DFT (r2SCAN) predicts that Hf6CuAs2(10-10) (P-62m, no. 189) (19.0 Å film) has a work function Φ of 3.9 eV.
vdW-DF-cx predicts that Co2NiCu2(110) (I4mm, no. 107) (6.9 Å film) has a work function Φ of 4.5 eV.
DFT (r2SCAN) predicts that the (100) surface of Ca2MgPd2 (Immm) (10.8 Å film) has a work function Φ of 3.2 eV.
HSEsol+SOC predicts that Au2AgIn(100) (I-4m2, no. 119) (10.2 Å film) has a work function Φ of 4.5 eV.
hybrid DFT (HSE06) gives a (101)-oriented film of Ca4PtAu (about 12 Å thick ({111} on the underlying cubic axes), with Mg for the outermost Ca) a work function Φ of 3.7 eV.
DFT (r2SCAN) gives Ti2CoNi2Si4(11-20) (P3m1, no. 156) (5.8 Å film) a work function Φ of 4.4 eV.
vdW-DF-cx gives CaLa2Ag6(10-10) (P6/mmm, no. 191) (14.3 Å film) a work function Φ of 3.1 eV.
DFT-PBEsol predicts that Ti3SiC(001) (Pnma, no. 62) (17.6 Å film) has a work function Φ of 4.0 eV.